DFT results

RPBE run on C2MoTi in P-6m2, #187, (11-20) slab, film 7.1 angstroms in thickness finished: electron work function = 3.55 eV
r2SCAN meta-GGA run on Ni3Sn in Pmmn, #59, (100) slab, film 10.5 angstroms in thickness finished: electron work function = 4.80 eV